Si: silicon with 1 F and 1 Sn added, and 3 Si removed, in charge state −1, structure 2d2a2c
functional: PBEsol
E_rel (start = 0): -0.99 eV